Crystal & System & Theory & Remark & Lowest-formation-energy charge state across the whole amorphous InGa$_{3}$Zn$_{2}$O$_{8}$ band gap [e] \\
\hline
an O vacancy near the interface of amorphous Al2O3 on amorphous InGa3Zn2O8 & 4.2 Å into the amorphous Al2O3 from interface 1, at a site bonded to 4 Al & HISS & one site in one model; shallow levels aren't counted; a lower structure may be missing & 2 \\
oxygen vacancy with incorporated fluorine near the interface between amorphous HfO$_{2}$ and the amorphous InGa$_{3}$Zn$_{2}$O$_{8}$ beneath it & z = 1.4 Å into amorphous InGa$_{3}$Zn$_{2}$O$_{8}$, with z = 0 at interface 1 & DFT (r2SCAN) & one site in one model; shallow levels aren't counted; includes a wider rearrangement of the stack & 1 \\